The (1 0 0) surface of high-temperature barium germanate (4.6-Å-thick slab) was studied in HSE06, where its conduction band minimum below the vacuum level equals 1.37 eV.